DFT results

At the r2SCAN level, an O atom (bonded to 3 Ga; 3.58 Å from the defect) at interstitial H (charge +1; as a hydroxyl; nearest metals Ga at 2.4 Å, Ga at 2.4 Å, Ga at 2.7 Å, In at 3.1 Å and Ga at 3.1 Å) in amorphous InGaZnO_x (In/Ga/Zn molar ratio 1/4/1) (remark: such values missed their lab check; a learned potential made the glass) shows a ¹⁷O quadrupole coupling constant (C_Q) of 6.06 MHz and an electric field gradient asymmetry parameter of 0.12. According to r2SCAN, an O atom (bonded to 3 In and 1 Ga; 3.56 Å from the defect) at an O vacancy (charge 0; the missing O was bonded to 4 In; nearest metals In at 1.8 Å, In at 2.1 Å, In at 2.4 Å, In at 2.6 Å and In at 3.8 Å) in amorphous InGaZnO_x (In/Ga/Zn molar ratio 3/1/1) (remark: such values missed their lab check; a learned potential made the glass) has a ¹⁷O quadrupole coupling constant (C_Q) of 2.53 MHz and an electric field gradient asymmetry parameter of 0.30. At the LAK on r2SCAN geometries level, an O atom (bonded to 1 In and 2 Ga; 2.59 Å from the defect) at interstitial H (charge -1; as H on metal; nearest metals Ga at 1.7 Å, In at 1.9 Å, In at 2.4 Å, Ga at 2.9 Å and Ga at 3.4 Å) in amorphous In-Ga oxide (In:Ga = 1:2) (remark: such values missed their lab check; a learned potential made the glass; usually not the lowest form at this charge) shows a ¹⁷O quadrupole coupling constant (C_Q) of 4.98 MHz. According to r2SCAN, an O atom (bonded to 2 Ga and 1 Zn; 3.17 Å from the defect) at an O vacancy (charge +2; the missing O was bonded to 3 Ga; nearest metals Ga at 1.7 Å, Ga at 1.9 Å, Ga at 2.5 Å, Ga at 3.3 Å and Zn at 3.3 Å) in amorphous Ga-Zn oxide (Ga:Zn = 2:1) (remark: such values missed their lab check; a learned potential made the glass; includes a lasting rearrangement of the glass) has a ¹⁷O quadrupole coupling constant (C_Q) of 5.96 MHz and an electric field gradient asymmetry parameter of 0.48. At the LAK on r2SCAN geometries level, an O atom (bonded to 1 In, 1 Ga and 2 Zn; 3.75 Å from the defect) at interstitial H (charge -1; as H on metal; nearest metals Zn at 1.6 Å, Zn at 1.8 Å, In at 2.6 Å, Ga at 3.1 Å and Ga at 3.4 Å) in amorphous InGaZnO_x (In/Ga/Zn molar ratio 2/3/1) (remark: such values missed their lab check; a learned potential made the glass; usually not the lowest form at this charge; includes a lasting rearrangement of the glass) shows a ¹⁷O quadrupole coupling constant (C_Q) of -2.87 MHz. At the r2SCAN level, an O atom (bonded to 1 In and 2 Ga; to 1 In and 3 Ga without the defect; 3.74 Å from the defect) at interstitial H (charge -1; as a hydroxyl; nearest metals In at 2.5 Å, In at 2.5 Å, In at 2.6 Å, In at 2.8 Å and Ga at 3.0 Å) in In-Ga-O in the amorphous phase (In:Ga at. ratio 1:1) (remark: such values missed their lab check; a learned potential made the glass; metals trap two of the electrons, and in HSE06 such forms are almost never as stable as charge +1; includes a lasting rearrangement of the glass) shows a ¹⁷O quadrupole coupling constant (C_Q) of 5.43 MHz and an electric field gradient asymmetry parameter of 0.20. At the r2SCAN level, an O atom (bonded to 2 In and 1 Ga; 2.45 Å from the defect) at interstitial H (charge -1; as a hydroxyl; nearest metals Ga at 2.6 Å, In at 2.7 Å, In at 2.7 Å, In at 2.8 Å and Ga at 3.0 Å) in In-Ga-O in the amorphous phase (In:Ga at. ratio 2:1) (remark: such values missed their lab check; a learned potential made the glass; it may ionize in a larger cell; metals trap two of the electrons, and in HSE06 such forms are almost never as stable as charge +1) shows a ¹⁷O quadrupole coupling constant (C_Q) of 4.86 MHz and an electric field gradient asymmetry parameter of 0.12. According to r2SCAN, an O atom (bonded to 2 Ga and 2 Zn; 3.83 Å from the defect) at an O vacancy holding one H (charge +1; as H on metal; the missing O was bonded to 3 Ga; nearest metals Ga at 1.6 Å, Ga at 1.9 Å, Ga at 3.0 Å, Ga at 3.2 Å and Ga at 3.6 Å) in Ga-Zn-O in the amorphous phase (Ga:Zn at. ratio 5:1) (remark: such values missed their lab check; a learned potential made the glass; includes a lasting rearrangement of the glass) has a ¹⁷O quadrupole coupling constant (C_Q) of 4.24 MHz and an electric field gradient asymmetry parameter of 0.85.